At the r2SCAN shifted to the HSE06 gap level, Na2In2B2P4O16(OH)2 [P2_1/c] shows a direct absorption onset at α = 1 μm⁻¹ of 7.03 eV, a calculated blueshift of the absorption onset from the bandgap of 0.64 eV, a direct absorption onset at α = 10 μm⁻¹ of 7.70 eV, an α_dir(589 nm) of 0.00 per μm and a photovoltaic efficiency limit of a 0.5 μm film from direct optical transitions of 0.0 %. At the r2SCAN+rVV10 level, NiZrTe2 [Cmce] shows an electric field gradient Vzz at Ni of 0.76 ×10²¹ V/m², a (Vxx − Vyy)/Vzz at the Ni site of 0.73, a magnitude of e²qQ/h at the Ni site of 2.97 MHz, a highest-frequency Ni NQR line of 1.61 MHz, an electric field gradient Vzz at Zr of 8.21 ×10²¹ V/m² and a (Vxx − Vyy)/Vzz at the Zr site of 0.46. According to r2SCAN, Y6GeAs2S3 [C2/m] has a ρλ product along the least favorable axis of 24.0 ×10⁻¹⁶ Ω m². At the r2SCAN level, VMn2Rh [P4/mmm] shows an imaginary part of the interband dielectric function at 0.5 eV of 17, an imaginary part of the interband dielectric function at 0.75 eV of 31, an imaginary part of the interband dielectric function at 1 eV of 26, an imaginary part of the interband dielectric function at 1.25 eV of 21, an imaginary part of the interband dielectric function at 1.5 eV of 18 and an imaginary part of the interband dielectric function at 2 eV of 18. At the r2SCAN+rVV10 level, C9H8N4O2S [P-1] shows a calculated direct band gap of 1.69 eV. According to r2SCAN, La2Zn7In [P-4m2] has a shear modulus μ of 38.3 GPa, a Young's modulus of 98.0 GPa, a Poisson coefficient of 0.28, a mass per unit volume of 7.00 g cm⁻³, a B of 74.1 GPa and an A^U of 0.59. At the r2SCAN level, intermetallic Pd2AgAl3 [P4/mmm] shows a volume-normalised absorption cross-section of a small spherical particle in water over 400–700 nm of 20 μm²/μm³ and a volume-normalised absorption cross-section of a small spherical particle in water over 700–1350 nm of 7.5 μm²/μm³. According to r2SCAN, intermetallic LaNiIr [Imma] has a lightness in the CIE L*a*b* color space of 78, an a* coordinate in CIELAB color space of 5, a yellowness (b*) of 3 and a C*ab of 6. At the r2SCAN+rVV10 level, C7H9LiO9S [P-1] shows a hole effective mass along [100] of 2.0 mₑ and a hole effective mass perpendicular to the ab plane of 25 mₑ. At the r2SCAN level, Y6ZnSi2 (yttrium zinc silicide) [Immm] shows a V/N of 26 Å³/atom. According to r2SCAN, CaAuGa5 [P4/mmm] has a plasma energy of 6.29 eV, an rms band velocity at the Fermi level of 9.37 ×10⁵ m/s, a product of resistivity and mean free path of 12.3 ×10⁻¹⁶ Ω m², a minimum plasma frequency of 5.47 eV, a maximum plasma energy ħω_p of 6.67 eV and a ρ0λ along the best axis of 11.2 ×10⁻¹⁶ Ω m². According to r2SCAN, Ti5MnRu4 [P4/mmm] has an electric field gradient Vzz at Mn of 0.58 ×10²¹ V/m², a (Vxx − Vyy)/Vzz at the Mn site of 0.00, a magnitude of e²qQ/h at the Mn site of 4.64 MHz and a highest-frequency Mn NQR line of 1.39 MHz. At the r2SCAN level, intermetallic Sc4RhZn2Ga [R-3m] shows a V/N of 18 Å³/atom. According to r2SCAN+rVV10, Sr5Sb3O [I4/mcm] has a second-order elastic constant C11 of 72.5 GPa, a second-order elastic constant C12 of 14.3 GPa, a second-order elastic constant C13 of 25.4 GPa, a second-order elastic constant C33 of 65.4 GPa, a second-order elastic constant C44 of 34.0 GPa and a second-order elastic constant C66 of 27.3 GPa. At the r2SCAN+U level, Ni3O4 (nickel oxide) [Fd-3m] shows a P(EF) of -100 %. According to r2SCAN, Sr3P14 [P21/c] has a ∂Eg/∂p of -86.3 meV/GPa, a calculated derivative of the band gap with respect to ln V of 2.09 eV, a calculated hydrostatic deformation potential of the lowest direct gap (dE/d ln V) of 2.20 eV and a B of 24.2 GPa. According to r2SCAN, Ba3Zn4Si4 (barium zinc silicide) [Immm] has a mean Bader atomic volume of barium of 26.8 Å^3, a mean Bader atomic volume of zinc of 19.0 Å^3 and a mean Bader atomic volume of silicon of 26.5 Å^3. According to HSE06, BaZnNiF7 (barium zinc nickel fluoride) [P2_1/c] has a largest unsigned sphere-projected magnetic moment among nickel sites of 0.85 μ_B. At the r2SCAN level, LiGa(CO3)2 [R-3] shows a mean Bader atomic volume of lithium of 3.2 Å^3, a mean Bader atomic volume of gallium of 6.9 Å^3, a mean Bader atomic volume of carbon of 2.8 Å^3 and a mean Bader atomic volume of oxygen of 12.3 Å^3. At the r2SCAN+U level, AgCuF4 (silver copper fluoride) [C2/c] shows a shortest Cu–F bond length of 1.91 Å and a shortest Ag–F bond length of 2.15 Å. At the r2SCAN level, Hf2Ni9Sb (hafnium nickel antimonide) [P4/mmm] shows a second-order elastic constant C11 of 294 GPa, a second-order elastic constant C12 of 144 GPa, a second-order elastic constant C13 of 147 GPa, a second-order elastic constant C33 of 284 GPa, a second-order elastic constant C44 of 108 GPa and a second-order elastic constant C66 of 111 GPa. According to r2SCAN, intermetallic Sr2ScPd3Sn4 [P-4m2] has a ΔHf of -0.7 eV per atom. At the r2SCAN+rVV10 level, Cs3Li2CeCl9 [P-3m1] shows an energy above hull (E_hull) of 11 meV atom⁻¹, a crystal binding energy relative to isolated atoms of 3.78 eV per atom and a mass per unit volume of 3.39 g cm⁻³. At the r2SCAN level, AcPaPt2Ge2 [P-3m1] shows an imaginary part of the interband dielectric function at 3 eV of 13 and an imaginary part of the interband dielectric function at 5 eV of 10. According to r2SCAN, NaCuUSe4 [P21/m] has an occupied Se 4p band center relative to the Fermi level of -2.70 eV. According to r2SCAN, intermetallic Sr6Pt2Au [P-31m] has a shortest Sr–Pt bond length of 3.01 Å and a shortest Sr–Au bond length of 3.17 Å. At the r2SCAN level, intermetallic Pd2PtCu [Cmmm] shows a magnitude of e²qQ/h at the Cu site of 6.07 MHz and a highest-frequency Cu NQR line of 3.23 MHz. According to r2SCAN+rVV10, RbBe2Br5 (rubidium beryllium bromide) [C2] has a V/N of 28 Å³/atom. According to r2SCAN, lanthanum aluminum oxide [Imma] has a mass per unit volume of 6.51 g cm⁻³. As measured, LaAlO3 (pseudocubic perovskite, R-3c) has a density of 6.51 g/cm³ (single crystal, 298 K). According to r2SCAN, Ni2CuZn3 [P4/mmm] has an average QTAIM charge of Ni of -0.24 e, an average QTAIM charge of Cu of -0.14 e and an average QTAIM charge of Zn of 0.21 e. At the r2SCAN level, ZrTi2Ni3PdAs4 [Pm] shows a plasma energy of 1.10 eV, an rms band velocity at the Fermi level of 1.98 ×10⁵ m/s, a product of resistivity and mean free path of 86.6 ×10⁻¹⁶ Ω m², a minimum plasma frequency of 0.90 eV, a maximum plasma energy ħω_p of 1.26 eV and a ρ0λ along the best axis of 70.5 ×10⁻¹⁶ Ω m². At the r2SCAN level, the 119Sn Mössbauer spectrum of intermetallic Sr2NiSn2 [C2/m] shows an average Mössbauer isomer shift (IS) referenced to CaSnO3 or SnO2 of 1.97 mm/s.